Formula, Symmetry, Case, Theory, Remark, Result
shortite Na2Ca2(CO3)3, -, conduction-band electrons, r2SCAN + SOC, -, thermopower S with 1e+18 carriers/cm³ at 900 K -602 μV K⁻¹; thermopower S with 1e+19 carriers/cm³ at 900 K -404 μV K⁻¹; thermopower S with 1e+20 carriers/cm³ at 900 K -214 μV K⁻¹; thermopower S with 1e+21 carriers/cm³ at 900 K -69 μV K⁻¹
MgZn3S4, No. 121, conduction-band electrons, HSE06 + SOC, -, thermopower S with 1e+18 carriers/cm³ at 900 K -444 μV K⁻¹; thermopower S with 1e+19 carriers/cm³ at 900 K -251 μV K⁻¹; thermopower S with 1e+20 carriers/cm³ at 900 K -95 μV K⁻¹
Er2O2S, No. 164, holes, r2SCAN + SOC, -, thermopower S with 1e+18 carriers/cm³ at 900 K 725 μV K⁻¹; thermopower S with 1e+19 carriers/cm³ at 900 K 527 μV K⁻¹; thermopower S with 1e+20 carriers/cm³ at 900 K 331 μV K⁻¹; thermopower S with 1e+21 carriers/cm³ at 900 K 146 μV K⁻¹
Rb2KInF6, I4/m, electrons, HSE06 + SOC, -, thermopower S with 1e+18 carriers/cm³ at 900 K -561 μV K⁻¹; thermopower S with 1e+19 carriers/cm³ at 900 K -364 μV K⁻¹; thermopower S with 1e+20 carriers/cm³ at 900 K -177 μV K⁻¹
HgS, No. 176, conduction-band electrons, r2SCAN + SOC, "The undoped crystal's own electrons and holes change the coefficient by 10 μV/K or more up to 10¹⁸ per cm³ at 300 K, up to 10¹⁹ at 600 K and up to 10¹⁹ at 900 K, and the second set's often at heavier doping and lower temperature too. Those values hang on the gap, and on giving electrons and holes the same relaxation time. r2SCAN usually makes a gap too narrow. HSE06 gives these bands a gap of 0.67 eV", thermopower S with 1e+18 carriers/cm³ at 900 K -55 μV K⁻¹; thermopower S with 1e+19 carriers/cm³ at 900 K -97 μV K⁻¹; thermopower S with 1e+20 carriers/cm³ at 900 K -65 μV K⁻¹
CdS, P63mc, electrons, r2SCAN + SOC, -, thermopower S with 1e+18 carriers/cm³ at 900 K -410 μV K⁻¹; thermopower S with 1e+19 carriers/cm³ at 900 K -221 μV K⁻¹; thermopower S with 1e+20 carriers/cm³ at 900 K -75 μV K⁻¹
Hg3BeTe4, I-42m, holes, r2SCAN + SOC, "The undoped crystal's own electrons and holes change the coefficient by 10 μV/K or more up to 10¹⁹ per cm³ at 600 K and up to 10¹⁹ at 900 K, and the second set's often at heavier doping and lower temperature too. Those values, of which some even have their sign reversed, hang on the gap, and on giving electrons and holes the same relaxation time. r2SCAN usually makes a gap too narrow. HSE06 gives these bands a gap of 0.60 eV", thermopower S with 1e+18 carriers/cm³ at 900 K -89 μV K⁻¹; thermopower S with 1e+19 carriers/cm³ at 900 K 222 μV K⁻¹; thermopower S with 1e+20 carriers/cm³ at 900 K 212 μV K⁻¹; thermopower S with 1e+21 carriers/cm³ at 900 K 80 μV K⁻¹
SrGeSe2, No. 26, holes, r2SCAN + SOC, "The undoped crystal's own electrons and holes change the coefficient by 10 μV/K or more up to 10¹⁸ per cm³ at 900 K, and the second set's often at heavier doping and lower temperature too. Those values hang on the gap, and on giving electrons and holes the same relaxation time. r2SCAN usually makes a gap too narrow. HSE06 gives these bands a gap of 1.07 eV", thermopower S with 1e+18 carriers/cm³ at 900 K 485 μV K⁻¹; thermopower S with 1e+19 carriers/cm³ at 900 K 500 μV K⁻¹; thermopower S with 1e+20 carriers/cm³ at 900 K 311 μV K⁻¹; thermopower S with 1e+21 carriers/cm³ at 900 K 148 μV K⁻¹
BaZnPF, No. 129, holes, r2SCAN + SOC, "The undoped crystal's own electrons and holes change the coefficient by 10 μV/K or more up to 10¹⁸ per cm³ at 600 K and up to 10¹⁹ at 900 K, and the second set's often at heavier doping and lower temperature too. Those values hang on the gap, and on giving electrons and holes the same relaxation time. r2SCAN usually makes a gap too narrow. HSE06 gives these bands a gap of 1.19 eV", thermopower S with 1e+18 carriers/cm³ at 900 K 9 μV K⁻¹; thermopower S with 1e+19 carriers/cm³ at 900 K 456 μV K⁻¹; thermopower S with 1e+20 carriers/cm³ at 900 K 304 μV K⁻¹; thermopower S with 1e+21 carriers/cm³ at 900 K 108 μV K⁻¹
orthorhombic SrPbO3, Pnma, electrons, r2SCAN + SOC, "The undoped crystal's own electrons and holes change the coefficient by 10 μV/K or more up to 10¹⁸ per cm³ at 900 K, and the second set's often at heavier doping and lower temperature too. Those values hang on the gap, and on giving electrons and holes the same relaxation time. r2SCAN usually makes a gap too narrow. HSE06 gives these bands a gap of 1.36 eV", thermopower S with 1e+18 carriers/cm³ at 900 K -490 μV K⁻¹; thermopower S with 1e+19 carriers/cm³ at 900 K -373 μV K⁻¹; thermopower S with 1e+20 carriers/cm³ at 900 K -188 μV K⁻¹
Ba(ClO4)2, No. 70, holes, r2SCAN + SOC, "The holes are so heavy that they may hop rather than move in bands, which the calculation assumes", thermopower S with 1e+18 carriers/cm³ at 900 K 871 μV K⁻¹; thermopower S with 1e+19 carriers/cm³ at 900 K 672 μV K⁻¹; thermopower S with 1e+20 carriers/cm³ at 900 K 474 μV K⁻¹; thermopower S with 1e+21 carriers/cm³ at 900 K 275 μV K⁻¹
Sn2O(CN2), No. 56, conduction-band electrons, r2SCAN + SOC, -, thermopower S with 1e+18 carriers/cm³ at 900 K -639 μV K⁻¹; thermopower S with 1e+19 carriers/cm³ at 900 K -442 μV K⁻¹; thermopower S with 1e+20 carriers/cm³ at 900 K -253 μV K⁻¹; thermopower S with 1e+21 carriers/cm³ at 900 K -107 μV K⁻¹
K2MgCl4, No. 139, holes, r2SCAN + SOC, -, thermopower S with 1e+18 carriers/cm³ at 900 K 843 μV K⁻¹; thermopower S with 1e+19 carriers/cm³ at 900 K 645 μV K⁻¹; thermopower S with 1e+20 carriers/cm³ at 900 K 447 μV K⁻¹; thermopower S with 1e+21 carriers/cm³ at 900 K 253 μV K⁻¹
TlCu2TaS4, No. 40, holes, r2SCAN + SOC, -, thermopower S with 1e+18 carriers/cm³ at 900 K 769 μV K⁻¹; thermopower S with 1e+19 carriers/cm³ at 900 K 571 μV K⁻¹; thermopower S with 1e+20 carriers/cm³ at 900 K 373 μV K⁻¹; thermopower S with 1e+21 carriers/cm³ at 900 K 178 μV K⁻¹
BaYAuTe2Se, Cmcm, electrons, HSE06 + SOC, -, thermopower S with 1e+18 carriers/cm³ at 900 K -593 μV K⁻¹; thermopower S with 1e+19 carriers/cm³ at 900 K -398 μV K⁻¹; thermopower S with 1e+20 carriers/cm³ at 900 K -211 μV K⁻¹; thermopower S with 1e+21 carriers/cm³ at 900 K -75 μV K⁻¹
MoO3, No. 63, conduction-band electrons, r2SCAN + SOC, "The undoped crystal's own electrons and holes change the coefficient by 10 μV/K or more up to 10¹⁹ per cm³ at 600 K and up to 10²⁰ at 900 K, and the second set's often at heavier doping and lower temperature too. Those values hang on the gap, and on giving electrons and holes the same relaxation time. r2SCAN usually makes a gap too narrow. HSE06 gives these bands a gap of 1.10 eV", thermopower S with 1e+18 carriers/cm³ at 900 K -175 μV K⁻¹; thermopower S with 1e+19 carriers/cm³ at 900 K -189 μV K⁻¹; thermopower S with 1e+20 carriers/cm³ at 900 K -186 μV K⁻¹; thermopower S with 1e+21 carriers/cm³ at 900 K -53 μV K⁻¹
AgMg2InTe4, No. 121, conduction-band electrons, r2SCAN + SOC, -, thermopower S with 1e+18 carriers/cm³ at 900 K -504 μV K⁻¹; thermopower S with 1e+19 carriers/cm³ at 900 K -317 μV K⁻¹; thermopower S with 1e+20 carriers/cm³ at 900 K -176 μV K⁻¹; thermopower S with 1e+21 carriers/cm³ at 900 K -75 μV K⁻¹
Y2MgPtO6, P21/c, electrons, HSE06 + SOC, -, thermopower S with 1e+18 carriers/cm³ at 900 K -798 μV K⁻¹; thermopower S with 1e+19 carriers/cm³ at 900 K -599 μV K⁻¹; thermopower S with 1e+20 carriers/cm³ at 900 K -401 μV K⁻¹; thermopower S with 1e+21 carriers/cm³ at 900 K -205 μV K⁻¹
BiPtSbO6, No. 163, holes, HSE06 + SOC, -, thermopower S with 1e+18 carriers/cm³ at 900 K 754 μV K⁻¹; thermopower S with 1e+19 carriers/cm³ at 900 K 556 μV K⁻¹; thermopower S with 1e+20 carriers/cm³ at 900 K 357 μV K⁻¹; thermopower S with 1e+21 carriers/cm³ at 900 K 157 μV K⁻¹
Ba2PdO3, Immm, holes, r2SCAN + SOC, "The undoped crystal's own electrons and holes change the coefficient by 10 μV/K or more up to 10¹⁸ per cm³ at 300 K, up to 10²⁰ at 600 K and up to 10²⁰ at 900 K, and the second set's often at heavier doping and lower temperature too. Those values, of which some even have their sign reversed, hang on the gap, and on giving electrons and holes the same relaxation time. r2SCAN usually makes a gap too narrow. HSE06 gives these bands a gap of 1.70 eV", thermopower S with 1e+18 carriers/cm³ at 900 K -198 μV K⁻¹; thermopower S with 1e+19 carriers/cm³ at 900 K -186 μV K⁻¹; thermopower S with 1e+20 carriers/cm³ at 900 K -8 μV K⁻¹; thermopower S with 1e+21 carriers/cm³ at 900 K 167 μV K⁻¹
strontianite (SrCO3), No. 62, conduction-band electrons, HSE06 + SOC, -, thermopower S with 1e+18 carriers/cm³ at 900 K -633 μV K⁻¹; thermopower S with 1e+19 carriers/cm³ at 900 K -435 μV K⁻¹; thermopower S with 1e+20 carriers/cm³ at 900 K -242 μV K⁻¹; thermopower S with 1e+21 carriers/cm³ at 900 K -83 μV K⁻¹
BaSb3, C2/m, electrons, HSE06 + SOC, -, thermopower S with 1e+18 carriers/cm³ at 900 K -5 μV K⁻¹; thermopower S with 1e+19 carriers/cm³ at 900 K -6 μV K⁻¹; thermopower S with 1e+20 carriers/cm³ at 900 K -13 μV K⁻¹; thermopower S with 1e+21 carriers/cm³ at 900 K -66 μV K⁻¹
Hf2ZrN4, No. 63, holes, r2SCAN + SOC, "The undoped crystal's own electrons and holes change the coefficient by 10 μV/K or more up to 10¹⁸ per cm³ at 300 K, up to 10¹⁹ at 600 K and up to 10²⁰ at 900 K, and the second set's often at heavier doping and lower temperature too. Those values, of which some even have their sign reversed, hang on the gap, and on giving electrons and holes the same relaxation time. r2SCAN usually makes a gap too narrow. HSE06 gives these bands a gap of 0.72 eV", thermopower S with 1e+18 carriers/cm³ at 900 K -50 μV K⁻¹; thermopower S with 1e+19 carriers/cm³ at 900 K -8 μV K⁻¹; thermopower S with 1e+20 carriers/cm³ at 900 K 213 μV K⁻¹; thermopower S with 1e+21 carriers/cm³ at 900 K 118 μV K⁻¹
InAl(BO3)2, No. 148, holes, r2SCAN + SOC, -, thermopower S with 1e+18 carriers/cm³ at 900 K 894 μV K⁻¹; thermopower S with 1e+19 carriers/cm³ at 900 K 696 μV K⁻¹; thermopower S with 1e+20 carriers/cm³ at 900 K 498 μV K⁻¹; thermopower S with 1e+21 carriers/cm³ at 900 K 299 μV K⁻¹
BaSi6ON8, No. 44, conduction-band electrons, r2SCAN + SOC, -, thermopower S with 1e+18 carriers/cm³ at 900 K -760 μV K⁻¹; thermopower S with 1e+19 carriers/cm³ at 900 K -562 μV K⁻¹; thermopower S with 1e+20 carriers/cm³ at 900 K -364 μV K⁻¹; thermopower S with 1e+21 carriers/cm³ at 900 K -172 μV K⁻¹
Bi3SbTe6, No. 166, conduction-band electrons, HSE06 + SOC, -, thermopower S with 1e+18 carriers/cm³ at 900 K 5 μV K⁻¹; thermopower S with 1e+19 carriers/cm³ at 900 K -21 μV K⁻¹; thermopower S with 1e+20 carriers/cm³ at 900 K -105 μV K⁻¹
SrCaO2, No. 141, conduction-band electrons, HSE06 + SOC, -, thermopower S with 1e+18 carriers/cm³ at 900 K -660 μV K⁻¹; thermopower S with 1e+19 carriers/cm³ at 900 K -463 μV K⁻¹; thermopower S with 1e+20 carriers/cm³ at 900 K -271 μV K⁻¹; thermopower S with 1e+21 carriers/cm³ at 900 K -104 μV K⁻¹
farringtonite Mg3(PO4)2, P21/c, holes, HSE06 + SOC, "The holes are so heavy that they may hop rather than move in bands, which the calculation assumes", thermopower S with 1e+18 carriers/cm³ at 900 K 861 μV K⁻¹; thermopower S with 1e+19 carriers/cm³ at 900 K 663 μV K⁻¹; thermopower S with 1e+20 carriers/cm³ at 900 K 464 μV K⁻¹; thermopower S with 1e+21 carriers/cm³ at 900 K 265 μV K⁻¹
Li2BeH4, No. 14, conduction-band electrons, HSE06 + SOC, -, thermopower S with 1e+18 carriers/cm³ at 900 K -608 μV K⁻¹; thermopower S with 1e+19 carriers/cm³ at 900 K -411 μV K⁻¹; thermopower S with 1e+20 carriers/cm³ at 900 K -222 μV K⁻¹; thermopower S with 1e+21 carriers/cm³ at 900 K -78 μV K⁻¹
Y2CF2, P-3m1, holes, HSE06 + SOC, -, thermopower S with 1e+18 carriers/cm³ at 900 K 858 μV K⁻¹; thermopower S with 1e+19 carriers/cm³ at 900 K 659 μV K⁻¹; thermopower S with 1e+20 carriers/cm³ at 900 K 461 μV K⁻¹; thermopower S with 1e+21 carriers/cm³ at 900 K 266 μV K⁻¹
Sn3O4, No. 135, conduction-band electrons, HSE06 + SOC, -, thermopower S with 1e+18 carriers/cm³ at 900 K -525 μV K⁻¹; thermopower S with 1e+19 carriers/cm³ at 900 K -331 μV K⁻¹; thermopower S with 1e+20 carriers/cm³ at 900 K -175 μV K⁻¹; thermopower S with 1e+21 carriers/cm³ at 900 K -94 μV K⁻¹
Ca2Bi2O7, No. 74, conduction-band electrons, r2SCAN + SOC, "The undoped crystal's own electrons and holes change the coefficient by 10 μV/K or more up to 10¹⁸ per cm³ at 900 K, and the second set's often at heavier doping and lower temperature too. Those values hang on the gap, and on giving electrons and holes the same relaxation time. r2SCAN usually makes a gap too narrow. HSE06 gives these bands a gap of 1.93 eV", thermopower S with 1e+18 carriers/cm³ at 900 K -469 μV K⁻¹; thermopower S with 1e+19 carriers/cm³ at 900 K -291 μV K⁻¹; thermopower S with 1e+20 carriers/cm³ at 900 K -122 μV K⁻¹